First-principles data

At the r2SCAN meta-GGA level, NbNiPt [C2/c] ((001) in-plane biaxial strain of +3%) shows a calculated energy band gap of 0.0 eV.